We ran HSE06 on r2SCAN geometries on an O atom (neighbours Ga at 1.78 Å (which has 3 O), Ga at 1.88 Å (5 O), Ga at 2.01 Å (5 O); 2.45 Å from the defect) at an O vacancy holding one H (charge +1; as H on metal; the missing O was bonded to 2 Ga; nearest metals Ga at 1.8 Å, Ga at 2.0 Å, Ga at 2.7 Å, In at 3.3 Å and In at 3.6 Å) in amorphous In-Ga oxide (In:Ga = 1:2) (remark: such values missed their lab check; a learned potential made the glass) and found that its NQCC C_Q for ¹⁷O is 4.36 MHz and its quadrupolar asymmetry is 0.62.

When the (La_Hf + Cu_i) complex in monoclinic HfO2 [P21/c] (total spin moment of 1 μB in the -1 charge state and 0 μB in the -2 charge state) is calculated with HSE (remark: one charge is never the lowest (negative U)), the (2-/-) CTL above the VBM is 4.82 eV and the (2-/-) CTL below the CBM is 0.90 eV.

We ran r2SCAN-D4/SMD//B3LYP-D4 on the aqueous cleavage of the Si-Sb bond of Si(OH)3-SbH2 (a cluster model of antimony-doped silicon) by water (associative mechanism, in pure water, 3 extra water molecules treated explicitly) (remark: this method missed its lab check; the change with temperature is unreliable) and found that its log10 of the reaction rate per bond in 1/s from the Eyring equation for pure water at 80 °C is 3.1 and its log10 of the reaction rate per bond in 1/s from the Eyring equation for pure water at 160 °C is 3.5.

When an O atom (bonded to 2 Ga and 1 Zn; 3.71 Å from the defect) at an O vacancy holding one H (charge -1; as H on metal; the missing O was bonded to 2 Ga and 1 Zn; nearest metals Ga at 1.2 Å, Ga at 1.7 Å, Zn at 2.7 Å, Ga at 3.5 Å and Zn at 3.6 Å) in Ga-Zn-O in the amorphous phase (Ga:Zn at. ratio 1:1) is calculated with r²SCAN (remark: not checked against measurements; a learned potential made the glass; metals trap two of the electrons; without the cell's charged background, about 0.2 eV higher per unit of positive charge; with the core hole its sign may differ), the initial-state O 1s core-level binding energy shift relative to the O average in the defect-free film is -0.11 eV and the initial-state chemical shift of the O 1s XPS binding energy from the same atom's defect-free value is 0.17 eV.

When an H atom (of a hydroxyl; nearest O at 1.032 and 1.50 Å; its O has Zn at 1.90 Å (which has 4 O), Zn at 1.95 Å (4 O), Zn at 2.03 Å (5 O)) at interstitial H (charge +1; as a hydroxyl; nearest metals Zn at 2.3 Å, Zn at 2.4 Å, Zn at 2.5 Å, Ga at 2.6 Å and In at 2.9 Å) in amorphous InGaZnO4 generated with a cooling rate of 3 K/ps is calculated with r²SCAN (remark: such values missed their lab check, which had only other elements; a learned potential made the glass; includes a lasting rearrangement of the glass), the ²H C_Q is 0.128 MHz and the quadrupolar asymmetry is 0.07.

When the reaction Ir(EtCp)(CO)2* → Ir(cyclo[C(CHCH3)CHCHCHCH])(CO)2* + H* on Ir(111) precovered with 1.9 (EtCp) per nm² (in-plane cell area 1.61 nm²) is calculated with harmonic transition-state theory on rev-vdW-DF2 (remark: this method missed its lab check on clean surfaces' barriers; may be too fast, as any rise to the separated fragments isn't counted), the log₁₀ of the reaction probability per gas-surface collision at 300 °C, without blocking by the layer is 0.0.

When the band of the Al-O stretch of OH bonded to two Al (mixed with the antisymmetric Si-C stretch of CH3 bonded to Si; 2 modes per cell) at the reacting site before the step O-H* + O-SiMe2(NMe2)* → (O)2SiMe2* + HNMe2 (earlier: SiMe2(NMe2)2 binds at O-H and loses NMe2 as HNMe2) on hydroxylated α-Al2O3(0001), with 15.3 bridging OH per nm² (1.4 nm² cell) is calculated with GGA-PBEsol (remark: such values missed their lab check in r2SCAN+rVV10), the intensity-weighted ⟨ν̃_harm⟩ is 642 cm-1.

When V_P near the interface of Al2O3 with the In-terminated (001) face of InP (8.0 Å into the InP from interface 1, the upper cation-terminated (001) face of InP against Al2O3, site bonded to 4 In) is calculated with TASK (remark: one site in one model; the same calculation in HSE06 missed its lab check), the defect effective U parameter centered on charge state 0 is -0.14 eV.

When the surface reaction SiClN(CH3)2(a) → N(CH3)2(a) + SiCl(a) on NiSi(010) terminated by both Ni and Si atoms (cell with b < a < c) is calculated with harmonic transition-state theory on RPBE//rev-vdW-DF2, the log10(kf/s⁻¹) at 200 °C is 11.1, the log10(kf/s⁻¹) at 300 °C is 11.5, the log10(kf/s⁻¹) at 400 °C is 11.8 and the lg(k_rev/s⁻¹) at 300 °C, site-normalised, unit coverages is 11.5.

When La on In's site in bixbyite In2O3 [Ia-3] (C2-symmetric In site, charge +2, no free-carrier scattering, 1e20 defects/cm³) is calculated with HSE06 (partly with r2SCAN force constants) + T-matrix and Boltzmann transport (remark: the same calculation in r2SCAN missed its lab check on dopants that give free carriers; the defect's scattering is probably a little low), the κL at 200 K is 12.0 W m-1 K-1, the κL at 400 K is 6.77 W m-1 K-1 and the κL at 600 K is 5.01 W m-1 K-1.

When the (La_Hf + H_i) complex in zircon-type HfSiO4 (ground-state configuration in each charge state) is calculated with HSE (remark: the supercell may bias an open shell's anisotropy; not checked against measurements), the variation in defect formation energy with Fermi level at the top of the valence band, charge state +2, isotropic volume change of -1.5% is 434 meV, the variation in defect formation energy with Fermi level at the top of the valence band, charge state +2, isotropic volume change of +1.5% is -428 meV, the formation energy at -2% (001) biaxial strain relative to the unstrained crystal, charge state +2, Fermi level at the valence band maximum is 592 meV, the formation energy at +2% (001) biaxial strain relative to the unstrained crystal, charge state +2, Fermi level at the valence band maximum is -517 meV, the formation energy at -1% strain under [100] uniaxial stress relative to the unstrained crystal, charge state +2, energetically most favourable orientation, Fermi level at the valence band maximum is 119 meV and the formation energy at +1% strain under [100] uniaxial stress relative to the unstrained crystal, charge state +2, energetically most favourable orientation, Fermi level at the valence band maximum is -152 meV.

We ran LAK on r2SCAN geometries on a Ga atom (bonded to 4 O; to 5 O without the defect; 2.88 Å from the defect) at an O vacancy (charge 0; the missing O was bonded to 3 Ga; nearest metals Ga at 1.3 Å, Ga at 1.8 Å, Ga at 2.9 Å, Zn at 3.4 Å and Ga at 3.5 Å) in Ga-Zn-O in the amorphous phase (Ga:Zn at. ratio 2:1) (remark: such values missed their lab check; a learned potential made the glass; includes a lasting rearrangement of the glass) and found that its ⁷¹Ga quadrupolar coupling constant C_Q is 16.4 MHz.